DFT results

Within TM, N_C in MgTi₂C (magnesium titanium carbide) [R-3m, no. 166] (1 in every 7 substituted) is found to have a density of states within about 0.4 eV of the Fermi energy of 0.607 states/eV per atom.

Ca₅Ir₃O₁₂ (calcium iridium oxide) [P-62m, no. 189] was studied in r2SCAN, where its density of states within about 0.4 eV of the Fermi energy equals 0.499 states/eV per atom.

Ta_Sb[0] in Ti₅TaSb₂ (titanium tantalum antimonide) [P-4m2, no. 115] (32 atoms per supercell) was studied in PBEsol, where its density of states within about 0.4 eV of the Fermi energy equals 1.278 states/eV per atom.

Within r2SCAN, the Mo-Ru-Ni compound MoRu₂Ni [P4/mmm, no. 123] is found to have a density of states within about 0.4 eV of the Fermi energy of 0.765 states/eV per atom.

Within r²SCAN-L, Hf_Zr (3-fold site) in Zr₃AlC₂ MAX phase (1 in every 24 substituted) is found to have a density of states within about 0.4 eV of the Fermi energy of 0.287 states/eV per atom.

Within HSE06, Va_Mn[0] in Mn-Ni-Al compound MnNi₂Al₄ [R-3m, no. 166] (28 atoms per supercell) is found to have a density of states within about 0.4 eV of the Fermi energy of 0.234 states/eV per atom, a spin polarization around the Fermi energy of 16.40 %, a total magnetic moment per cell of 9.733 Bohr magnetons and a largest local magnetic moment (spin contribution) of 3.715 Bohr magnetons.

Within r2SCAN, Va_Ir[0] in Mn-Ir-Co-Al compound MnIrCoAl [F-43m, no. 216] (32 atoms per supercell) is found to have a density of states within about 0.4 eV of the Fermi energy of 0.680 states/eV per atom, a spin polarization around the Fermi energy of -8.07 %, a total magnetic moment per cell of 36.6 Bohr magnetons and a largest local magnetic moment (spin contribution) of 3.583 Bohr magnetons.

A neutral Bi vacancy (site 1 of 3) in Bi5S7 [C2/m] (36-atom cell) was studied in SG4, where its density of states within about 0.4 eV of the Fermi energy equals 0.021 states/eV per atom.

Within r2SCAN, Mn substituting for Mo in TaMoN [P4/nmm] (1 in 8) is found to have a density of states within about 0.4 eV of the Fermi energy of 0.318 states/eV per atom.

Within OFR2, Cd_Ni in Fe-Pt-Ni compound FePt₂Ni [P4/mmm, no. 123] (25% Cd doping) is found to have a density of states within about 0.4 eV of the Fermi energy of 0.810 states/eV per atom, a spin polarization around the Fermi energy of -56.90 %, a total magnetic moment per cell of 18.12 Bohr magnetons and a largest local magnetic moment (spin contribution) of 3.234 Bohr magnetons.

Within r2SCAN, Y_Sn[0] in Y-Rh-Sn compound YRh₂Sn [P4/mmm, no. 123] (32 atoms per supercell) is found to have a density of states within about 0.4 eV of the Fermi energy of 0.471 states/eV per atom.

Within PBEsol, Li_Mo in gamma-MoC [P-6m2, no. 187] (1 in every 18 substituted) is found to have a density of states within about 0.4 eV of the Fermi energy of 0.306 states/eV per atom.

Within LDA, Be_Pt in L12 TiPt₃ (1 in every 24 substituted) is found to have a density of states within about 0.4 eV of the Fermi energy of 0.940 states/eV per atom.

Within r2SCAN, a neutral Zr-on-Ti antisite in ZrTiAs2Te2 [Imm2] (30-atom cell) is found to have a density of states within about 0.4 eV of the Fermi energy of 0.203 states/eV per atom.

Within PBEsol, Hf₂MnB₂ (hafnium manganese boride) [P4/mbm, no. 127] is found to have a density of states within about 0.4 eV of the Fermi energy of 0.431 states/eV per atom.

Ba6 Ca2 Cl1 O17 Ru4 [C2/m, no. 12] was studied in vdW-DF-cx, where its density of states within about 0.4 eV of the Fermi energy equals 0.595 states/eV per atom.

Sn substituting for As in LaAuAs [P63/mmc] (1 in 8) was studied in vdW-DF-cx, where its density of states within about 0.4 eV of the Fermi energy equals 0.655 states/eV per atom.

Within HSE06, Sr_K in K₂HfTaO₆ (potassium hafnium tantalum oxide) [Fm-3m, no. 225] (1 in every 8 substituted) is found to have a density of states within about 0.4 eV of the Fermi energy of 0.344 states/eV per atom.

Within rev-vdW-DF2, Va_S[0] (next to 1 Nb and 2 W) in Nb1 S6 Se2 W3 [Imm2, no. 44] (24 atoms per supercell) is found to have a density of states within about 0.4 eV of the Fermi energy of 0.285 states/eV per atom.

As substituting for P (4-fold site) in UCuP2 [I4/mmm] (12.5% As) was studied in HSE06, where its density of states within about 0.4 eV of the Fermi energy equals 0.332 states/eV per atom, its spin polarization around the Fermi energy equals 47.51 %, its total magnetic moment per cell equals 8.703 Bohr magnetons and its largest local magnetic moment (spin contribution) equals 1.971 Bohr magnetons.

Within r²SCAN+rVV10, Pt_Ti in orthorhombic LaTiO₃ [Pnma, no. 62] (1 in every 8 substituted) is found to have a density of states within about 0.4 eV of the Fermi energy of 0.410 states/eV per atom.

Ge2 Mn1 Te4 [R-3m, no. 166] was studied in LDA, where its density of states within about 0.4 eV of the Fermi energy equals 0.409 states/eV per atom, its spin polarization around the Fermi energy equals 41.27 % and its largest local magnetic moment (spin contribution) equals 3.958 Bohr magnetons.

A neutral F vacancy (next to 2 Pt) in Pt2PdF9 [P321] (36-atom cell) was studied in optB88-vdW (remark: doubtful: a missing or small moment may come from starting with too little spin, or none), where its density of states within about 0.4 eV of the Fermi energy equals 0.413 states/eV per atom.

the Au-Al compound Au₄Al [I4/m, no. 87] was studied in LDA, where its density of states within about 0.4 eV of the Fermi energy equals 0.279 states/eV per atom.